Computed values

At the r2SCAN meta-GGA level, BaNi$_3$Zn$_2$ (P6/mmm) shows an elastic stiffness constant C$_{11}$ of 142 GPa, an elastic stiffness constant C$_{12}$ of 59.3 GPa, an elastic stiffness constant C$_{13}$ of 70.3 GPa, an elastic stiffness constant C$_{33}$ of 179 GPa and an elastic stiffness constant C$_{44}$ of 48.0 GPa.

At the r2SCAN meta-GGA level, GeNi$_2$Zr$_2$ (C2/c) shows a Zr 4d orbital occupancy per atom of 3.1, a Zr 4d-band center vs. E$_F$ (occupied states) of -2.15 eV, a Ni 3d orbital occupancy per atom of 8.8, a Ni 3d-band center vs. E$_F$ (occupied states) of -2.37 eV, a Ge 4s orbital occupancy per atom of 1.4 and a Ge 4s-band center vs. E$_F$ (occupied states) of -9.54 eV.

According to r2SCAN+rVV10 shifted to the HSE06 gap, K8Br5Cl3 (R-3m) has a refractive index extrapolated to infinite wavelength of 1.59, a high-frequency dielectric constant of 2.52, a n at 589 nm of 1.61, a Δn(λ → ∞) of 0.001, a birefringence at 589 nm of 0.001 and a reciprocal dispersive power of 42.

At the r2SCAN meta-GGA level, GeIrMnTi (F-43m) shows an E$_{form}$ of -0.50 eV per atom.

At the r2SCAN meta-GGA level, Fe5Si2B (I4/mcm) shows a d$_{NN}$(B–B) of 2.21 Å, a d$_{NN}$(Fe–Fe) of 2.21 Å, a Fe–B nearest-neighbor distance of 2.22 Å and a Fe–Si nearest-neighbor distance of 2.31 Å.

According to r2SCAN meta-GGA, CaPtIn2 (Cmcm) has a shear modulus G of 33.2 GPa, a Young's modulus E of 86.9 GPa, a Poisson ratio of 0.31, a density of 8.51 g/cm3, an inverse volume compressibility of 74.4 GPa and a universal anisotropy index (5G_V/G$_R$ + K$_V$/K$_R$ − 6) of 0.68.

At the r2SCAN meta-GGA level, AlGa$_3$La$_2$Ni$_4$ (P-4m2) shows a Re(ε) at 633 nm of -6.9 and an imaginary part of the dielectric function at 633 nm of 16.

According to r2SCAN meta-GGA, Pd$_3$ScZr (C2/m) has a reflectance dip wavelength of 540 nm and a dip reflectivity R$_{dip}$ of 39 %.

At the r2SCAN meta-GGA level, Pd3Au2Ga8 (Cmmm) shows an unscreened Drude plasma frequency ħω_p of 5.74 eV, a lowest of the three principal unscreened plasma energies of 5.13 eV, a lowest plasmon frequency of 14.12 eV, a quasi-static Q$_{LSPR}$ (−ε$_1$/ε$_2$) at 633 nm of 0.42, a solar absorptance at zero transmittance of 29 % and a daylight transmission at 10 nm thickness of 20 %.

At the HSE06 hybrid DFT level, Cl$_2$Cs$_2$F$_4$Nb (C2/m) shows a max. abs. magnetic moment per Nb atom (within atomic spheres) of 0.47 μ_B.

According to r2SCAN meta-GGA, In$_6$LaZr (P4/mmm) has a lanthanum electric field gradient (V$_{zz}$) of 4.56 ×10²¹ V/m², a quadrupole asymmetry parameter for lanthanum of 0.00, a La NQCC (absolute value) of 22.7 MHz, a La NQR frequency ν$_{NQR}$ (highest line) of 4.87 MHz, a zirconium electric field gradient (V$_{zz}$) of -4.10 ×10²¹ V/m² and a quadrupole asymmetry parameter for zirconium of 0.00.

According to r2SCAN meta-GGA, Mg2B24C (P-4n2) has an electron mass m* in the basal (ab) plane of 0.61 m0 and an electron effective mass along the c axis of 0.27 m0.

At the r2SCAN+rVV10 level, C14H10ClN3O4 (P-1) shows a C 2p orbital occupancy per atom of 2.6, a normalized first moment of the occupied C 2p projected density of states about the VBM of -5.39 eV, a H 1s orbital occupancy per atom of 0.6, a normalized first moment of the occupied H 1s projected density of states about the VBM of -6.64 eV, an O 2p orbital occupancy per atom of 4.5 and a normalized first moment of the occupied O 2p projected density of states about the VBM of -4.01 eV.

At the r2SCAN meta-GGA level, BaRh2B2 (I4/mmm) shows a plasma frequency of 3.12 eV, an rms Fermi velocity ⟨v_F²⟩^(1/2) of 5.39 ×10⁵ m/s, a ρ$_0$ × λ of 28.7 ×10⁻¹⁶ Ω m², a minimum unscreened plasma frequency of 2.39 eV, a largest principal value of ω$_p$ of 3.43 eV and a ρ$_{0λ}$ along the best axis of 24.2 ×10⁻¹⁶ Ω m².

At the r2SCAN meta-GGA level, La$_2$Mg$_{16}$Sn (R3m) shows a K$_0$ of 41 GPa.

At the r2SCAN+U shifted to the HSE06 gap level, CoMnO3 (R-3) shows a refractive index extrapolated to infinite wavelength of 2.59, a high-frequency dielectric constant of 6.69, a n at 589 nm of 2.91, a Δn(λ → ∞) of 0.095, a birefringence at 589 nm of 0.198 and a lowest photon energy with direct absorption coefficient α$_{dir}$ ≥ 1 μm⁻¹ of 2.35 eV.

According to r2SCAN meta-GGA, As$_2$C$_2$NbV$_3$ (P3m1) has an unscreened Drude plasma frequency ħω_p of 4.06 eV, a lowest of the three principal unscreened plasma energies of 3.86 eV, a lowest plasmon frequency of 21.31 eV, a quasi-static Q$_{LSPR}$ (−ε$_1$/ε$_2$) at 633 nm of 0.08, a solar absorptance at zero transmittance of 43 % and a daylight transmission at 10 nm thickness of 25 %.

At the r2SCAN meta-GGA level, Na$_4$Pt$_3$ (P6/mmm) shows a 5d-projected local density of states at the Fermi level per eV per platinum atom of 0.35.

At the r2SCAN meta-GGA level, Cu$_2$SSe$_3$ (Pm) shows a reflectance dip wavelength of 620 nm and a dip reflectivity R$_{dip}$ of 22 %.

According to r2SCAN shifted to the HSE06 gap, Na$_3$O$_8$SnTl$_3$ (R-3m) has an ordinary-ray index of refraction at a wavelength of 589 nm of 2.19 and an index of refraction along c at a wavelength of 589 nm of 2.02.

According to r2SCAN+rVV10, Sn2TeSe3 (Pmn21) has an average QTAIM charge of Sn of 1.24 e, an average QTAIM charge of Te of -0.40 e and an average QTAIM charge of Se of -0.69 e.

At the r2SCAN meta-GGA level, Ag$_2$Sc$_3$Zr (P4/mmm) shows a zirconium electric field gradient (V$_{zz}$) of 3.12 ×10²¹ V/m², a quadrupole asymmetry parameter for zirconium of 0.00, a Zr NQCC (absolute value) of 13.3 MHz, a Zr NQR frequency ν$_{NQR}$ (highest line) of 3.98 MHz, a silver electric field gradient (V$_{zz}$) of -2.01 ×10²¹ V/m² and a quadrupole asymmetry parameter for silver of 0.00.

According to HSE06 hybrid DFT, C$_{12}$H$_{11}$N$_3$O$_2$ (P-1) has a calculated E$_{gap}$ of 3.61 eV.

At the r2SCAN meta-GGA level, LaNi3AuGa (P2/m) shows an Au 5d orbital occupancy per atom of 9.5, an Au 5d-band center vs. E$_F$ (occupied states) of -5.41 eV, a Ga 4s orbital occupancy per atom of 1.3, a Ga 4s-band center vs. E$_F$ (occupied states) of -7.38 eV, a Ga 4p orbital occupancy per atom of 2.5 and a Ga 4p-band center vs. E$_F$ (occupied states) of -3.62 eV.